Calculated properties

According to r2SCAN+U, monoclinic Cs₄FeO₄ (P2₁/c, No. 14) has a Bader volume averaged over Cs sites of 33.9 Å3, a Bader volume averaged over Fe sites of 9.3 Å3 and a Bader volume averaged over O sites of 17.8 Å3.
At the r²SCAN level, orthorhombic RhAsS (Pmn2₁, No. 31) shows a Bader volume averaged over Rh sites of 15.5 Å3, a Bader volume averaged over As sites of 16.9 Å3 and a Bader volume averaged over S sites of 18.2 Å3.
According to r2SCAN+rVV10, monoclinic K₃AcBr₆ (P2₁/c, No. 14) has a Bader volume averaged over K sites of 22.4 Å3, a Bader volume averaged over Ac sites of 25.3 Å3 and a Bader volume averaged over Br sites of 46.4 Å3.
At the r²SCAN level, trigonal LiTlGeF₆ (P312, No. 149) shows a Bader volume averaged over Li sites of 3.0 Å3, a Bader volume averaged over Tl sites of 31.9 Å3, a Bader volume averaged over Ge sites of 5.5 Å3 and a Bader volume averaged over F sites of 15.3 Å3.
At the r2SCAN+U+rVV10 level, rhombohedral TiGeO₃ (R3̄, No. 148) shows a Bader volume averaged over Ti sites of 6.7 Å3, a Bader volume averaged over Ge sites of 20.4 Å3 and a Bader volume averaged over O sites of 13.7 Å3.
According to r²SCAN, cubic La₄PtIn₁₂ (Im3̄m, No. 229) has a Bader volume averaged over La sites of 24.3 Å3, a Bader volume averaged over Pt sites of 26.5 Å3 and a Bader volume averaged over In sites of 26.5 Å3.
According to r²SCAN, tetragonal ZrTi₂Pd (P4/mmm, No. 123) has a Bader volume averaged over Zr sites of 20.7 Å3, a Bader volume averaged over Ti sites of 13.9 Å3 and a Bader volume averaged over Pd sites of 22.4 Å3.
At the r²SCAN level, Na2TiSi4O11 (I4/m) shows a Bader volume averaged over Na sites of 8.7 Å3, a Bader volume averaged over Ti sites of 7.0 Å3, a Bader volume averaged over Si sites of 2.7 Å3 and a Bader volume averaged over O sites of 17.0 Å3.
At the r²SCAN level, rhombohedral SrRh₁₂Si₆ (R3̄m, No. 166) shows a Bader volume averaged over Sr sites of 19.3 Å3, a Bader volume averaged over Rh sites of 17.6 Å3 and a Bader volume averaged over Si sites of 9.7 Å3.
According to r²SCAN, orthorhombic Ca₄Ag₃Ga (Pmm2, No. 25) has a Bader volume averaged over Ca sites of 16.2 Å3, a Bader volume averaged over Ag sites of 37.0 Å3 and a Bader volume averaged over Ga sites of 36.4 Å3.
According to r²SCAN, Sc3Au4Al7 (C2/m) has a Bader volume averaged over Sc sites of 12.0 Å3, a Bader volume averaged over Au sites of 34.2 Å3 and a Bader volume averaged over Al sites of 10.8 Å3.
According to r²SCAN, tetragonal Zr₂TeSe (P4mm, No. 99) has a Bader volume averaged over Zr sites of 17.2 Å3, a Bader volume averaged over Te sites of 31.9 Å3 and a Bader volume averaged over Se sites of 26.3 Å3.
At the r²SCAN level, hexagonal FrLuO₂ (P6₃/mmc, No. 194) shows a Bader volume averaged over Fr sites of 29.7 Å3, a Bader volume averaged over Lu sites of 12.7 Å3 and a Bader volume averaged over O sites of 15.7 Å3.
At the r2SCAN+rVV10 level, rhombohedral RbPrS₂ (R3̄m, No. 166) shows a Bader volume averaged over Rb sites of 28.0 Å3, a Bader volume averaged over Pr sites of 20.1 Å3 and a Bader volume averaged over S sites of 35.0 Å3.
At the r²SCAN level, monoclinic Ca₂Al (C2/m, No. 12) shows a Bader volume averaged over Ca sites of 28.4 Å3 and a Bader volume averaged over Al sites of 46.8 Å3.
According to r2SCAN+rVV10, SrCaRhGa (R3m) has a Bader volume averaged over Sr sites of 30.5 Å3, a Bader volume averaged over Ca sites of 30.9 Å3, a Bader volume averaged over Rh sites of 35.3 Å3 and a Bader volume averaged over Ga sites of 23.8 Å3.